Simulation summary

DFT-r2SCAN run on titanium aluminide (TiAl) (P4/mmm), L1_0, shear on (001) along [100] with the remaining stress components relaxed to zero (remark: run without spin, though a magnetic state lies lower at the highest stress) finished: d(Ti–Al) of the most stretched bond at shear strain γ = 17.5% = 3.191 Å